Cr3GeC2 (P63/mmc) by r²SCAN => shortest Cr–C bond length 1.98 Å, shortest Cr–Ge bond length 2.66 Å
Br1 La4 P2 Se1 (P2/m, #10) by r2SCAN+rVV10 => shortest La–P bond length 2.89 Å, shortest La–Se bond length 3.13 Å, shortest La–Br bond length 3.19 Å
Ag1 La1 S3 Sr1 (C2/m, #12) by r2SCAN+rVV10 => shortest Ag–S bond length 2.55 Å, shortest La–S bond length 2.84 Å, shortest Sr–S bond length 3.03 Å
P2 Sc2 Zr1 (P4/mbm, #127) by r²SCAN => shortest Sc–P bond length 2.67 Å, shortest Zr–P bond length 2.69 Å